r2SCAN meta-GGA gives PdCo7 (P-6m2, hexagonal) a colour CIELAB (L*) of 87, a colour CIELAB (a*) of -1, a colour CIELAB (b*) of 1 and a colour CIELAB (C*) of 1.

r2SCAN meta-GGA gives Pt4PdMgAs (P4/mmm, tetragonal) a colour CIELAB (L*) of 84, a colour CIELAB (a*) of -2, a colour CIELAB (b*) of 1 and a colour CIELAB (C*) of 3.

r2SCAN+rVV10 predicts that AgCs2I (Cmcm, orthorhombic) has a colour CIELAB (L*) of 56, a colour CIELAB (a*) of 4, a colour CIELAB (b*) of 13 and a colour CIELAB (C*) of 13.

r2SCAN meta-GGA predicts that Ga2Zn4Y (Cmmm, orthorhombic) has a colour CIELAB (L*) of 83, a colour CIELAB (a*) of -1, a colour CIELAB (b*) of 2 and a colour CIELAB (C*) of 2.

r2SCAN meta-GGA gives Sc10C3Sb4 (I4/mmm, tetragonal) a colour CIELAB (L*) of 62, a colour CIELAB (a*) of 0.00, a colour CIELAB (b*) of -7 and a colour CIELAB (C*) of 7.

r2SCAN meta-GGA gives LaPd2In (P63/mmc) a colour CIELAB (L*) of 67, a colour CIELAB (a*) of 13, a colour CIELAB (b*) of -1 and a colour CIELAB (C*) of 13.

r2SCAN meta-GGA predicts that SnIn7Ba2 (P-4m2, tetragonal) has a colour CIELAB (L*) of 82, a colour CIELAB (a*) of 0.00, a colour CIELAB (b*) of -3 and a colour CIELAB (C*) of 3.

r2SCAN meta-GGA gives BaCu3Ga2 (C2/m) a colour CIELAB (L*) of 80, a colour CIELAB (a*) of 1, a colour CIELAB (b*) of 6 and a colour CIELAB (C*) of 6.

r2SCAN meta-GGA predicts that Mg14AgIn (P4/mmm) has a colour CIELAB (L*) of 96, a colour CIELAB (a*) of 0.00, a colour CIELAB (b*) of 0.00 and a colour CIELAB (C*) of 0.00.

r2SCAN meta-GGA gives Ga2Rh2Y (P4/nmm, tetragonal) a colour CIELAB (L*) of 79, a colour CIELAB (a*) of 0.00, a colour CIELAB (b*) of -1 and a colour CIELAB (C*) of 1.

r2SCAN meta-GGA predicts that Y2Pd3ZnSi4 (P-4m2) has a colour CIELAB (L*) of 73, a colour CIELAB (a*) of -1, a colour CIELAB (b*) of -1 and a colour CIELAB (C*) of 1.

r2SCAN+rVV10 gives Ba2GaGeAs (Pmmn) a colour CIELAB (L*) of 67, a colour CIELAB (a*) of -1, a colour CIELAB (b*) of 1 and a colour CIELAB (C*) of 1.